Calculated properties

At the DD-PBE0 on HSE06 geometries level, niobium on the gallium site in wurtzite gallium nitride in P63mc (charge +1, spin 1/2, about C1 symmetry, nucleus: Ga with 4 N at 1.93 to 1.96 Å, 3.28 Å from the atom with the most spin, the lower in isotropic coupling's size of 2 such) (remark: the isotropic part lacks core polarization) shows a ⁶⁹Ga isotropic hyperfine coupling of 84.3 MHz and a Ga-69 dipolar hyperfine constant A_dip (A∥ = A_iso + 2A_dip) of 3.75 MHz.

At the r2SCAN on HSE06 geometries level, a pair made of magnesium on the gallium site and carbon on the oxygen site in monoclinic gallium oxide (charge 0, spin 1/2, on the O site with 3 Ga at a mean 1.91 Å and the Ga site with 6 O at a mean 2.00 Å, about C1 symmetry, nucleus: Ga with 3 O at 1.83 to 1.89 Å and 1 C at 1.93 Å, 1.93 Å from the atom with the most spin) (remark: the isotropic part lacks core polarization; in a test radical the isotropic part was over 25% off the all-electron value) shows a ⁶⁹Ga isotropic hyperfine coupling of -110 MHz and a Ga-69 dipolar hyperfine constant A_dip (A∥ = A_iso + 2A_dip) of 9.84 MHz.

At the DD-PBE0 on HSE06 geometries level, chromium on the gallium site in zinc-blende gallium arsenide (charge -1, spin 2, about Cs symmetry, nucleus: Ga with 4 As at 2.41 to 2.46 Å, 4.07 Å from the atom with the most spin) (remark: the isotropic part lacks core polarization) shows a ⁶⁹Ga isotropic hyperfine coupling of 41.0 MHz and a Ga-69 dipolar hyperfine constant A_dip (A∥ = A_iso + 2A_dip) of 0.78 MHz.